First-principles data

Within r2SCAN, the (011) surface of Fe8HfSe15 in P1 (remark: perhaps lowered by a distortion) is found to have a surface formation energy of 0.05 J m-2.

Within r2SCAN+rVV10, a (210)-oriented surface of hafnium technetium antimonide (HfTc2Sb) in No. 225 is found to have a surface formation energy of 2.49 J m-2.

A (33-1)-oriented surface of magnesium zinc sulfide (Mg2ZnS3) in No. 9 was studied in r2SCAN, where its surface formation energy equals 0.63 J m-2.

A (100)-oriented surface of sodium terbium selenide (NaTb3Se4) in No. 221 was studied in r2SCAN+rVV10, where its surface formation energy equals 0.68 J m-2.